Simulation summary

| Compound | System | Method | Remark | Result |
|---|---|---|---|---|
| AlN | B substituting for Al adjacent to Si substituting for Al, charge 0, C1 symmetry, local vibrational mode: the 2nd highest of 3, mostly of atoms other than the defect's B and Si, in a phonon gap | HSE06 at r²SCAN's lattice | its lab check passed, but had no case like this | harmonic vibrational frequency 604 cm^-1 |
| hydroxylated m-HfO2(001) at a bridging OH coverage of 7.6 nm⁻² | Cl atom (in AlCl2; bonded to Al, and to Hf of the surface; accepting an H bond from O) of reacted AlCl3 (split into AlCl2 (on Hf and O) and Cl (on Hf)), 0.95 nm⁻² coverage | PBEsol ΔSCF on r²SCAN+rVV10 geometries | not checked against measurements; other products may be lower | ΔBE(Cl 2p3/2) vs. Cl bonded to Al in AlCl3(g) -2.52 eV |
| a-Ga-Zn-O (cation ratio Ga:Zn = 1:1) | Zn atom (bonded to 4 O; 3.60 Å from the defect) at an O vacancy (charge 0; the missing O was bonded to 2 Ga and 1 Zn; nearest metals Ga at 1.5 Å, Ga at 1.7 Å, Ga at 3.5 Å, Ga at 3.6 Å and Zn at 3.6 Å) | LAK on r²SCAN geometries | such values missed their lab check; a learned potential made the glass; includes a lasting rearrangement of the glass; the sign means little, as η is near 1 | C_Q(⁶⁷Zn) -15.0 MHz |
| vitreous Y2Si2O7 | reaction Si-O + NH3 → Si-NH2 + H-O of one molecule with one Si-O bond, reactant geometry with the molecule by one typical bond, r(Si–O) = 1.67 Å, θ(Si–O–Si) = 123°, CN(attacked Si) = 4 O, CN(leaving O) = 2 Si | r²SCAN+rVV10 | a learned potential made the glass; other bonds change too | d(Si–O) between the attacked and leaving atoms 1.72 Å; d(Si–N) between the attacked atom and the N from the molecule 2.63 Å; separation of the migrating hydrogen from the molecule-derived nitrogen 1.01 Å; interatomic distance between the departing O and the migrating H 2.06 Å |
| ruthenium(0001) carrying a quarter monolayer of oxygen in hcp hollows, (2×2) | band of the C-C stretch of CH bonded to two C and Ru (mixed with the bend of CH bonded to two C and two Ru; bend of CH bonded to two C and Ru; the 2nd highest in wavenumber of 3 such; one mode per cell) at the reacting site after the step RuCp2 → C10H9Ru* + H* (RuCp2 dissociates at a C-H bond of a ring), in-plane cell area of 1.0 nm² | r²SCAN+rVV10 | the product may have lower forms | average length of the stretching bonds 1.431 Å; Cartesian harmonic force constant k coupling the two atoms along their bond 26.9 eV/Å²; contrib. of named motion to band 55 % |
| gaseous Y(vinyl)3 | name: trivinylyttrium | G0W0@ωB97X-D3(BJ)//ωB97X-D3(BJ) | not checked against measurements | IE of occupied level 1, numbered from the top with degenerate levels merged 9.0 eV; IE of occupied level 2, numbered from the top with degenerate levels merged 9.4 eV; IE of occupied level 3, numbered from the top with degenerate levels merged 10.0 eV; IE of occupied level 4, numbered from the top with degenerate levels merged 10.3 eV; IE of occupied level 5, numbered from the top with degenerate levels merged 10.6 eV; IE of occupied level 6, numbered from the top with degenerate levels merged 13.6 eV |
| amorphous InGaZnO4 with 6.9 OH per nm² | band of the antisymmetric Si-C stretch of CH3 bonded to Si (mixed with the rock of CH3 bonded to Si; skeletal bend at Si bonded to two C, N and O; one mode per cell) at the reacting site before the step O-H* + O-SiMe2(NMe2)* → (O)2SiMe2* + HNMe2 (earlier: SiMe2(NMe2)2 binds at O-H and loses NMe2 as HNMe2), 1.2 nm² cell | GGA-PBEsol | not checked against measurements; one small patch, and a learned potential made the glass | infrared band strength per cell for out-of-plane polarisation 43 km/mol |
| amorphous SiO2 with 4.1 OH per nm² | reaction O-H* + O-Y(OH)2* → (O)2Y(OH)* + H2O (condensation; following O-H* + YCp3 → O-Y(C5H5)2* + CpH and then O-Y(C5H5)2* + H2O → O-Y(C5H5)(OH)* + CpH and then O-Y(C5H5)(OH)* + H2O → O-Y(OH)2* + CpH; the grafted Y is bonded to two O and one OH of the surface), 1.45 nm² cell | r²SCAN+rVV10 | a surface group had already gained or lost an atom, unlike in the equation; may be largely strain; one patch of a glass that a learned potential made; the starting fragment isn't quite the equation's | newly formed Y–O bond distance in the final state 2.15 Å |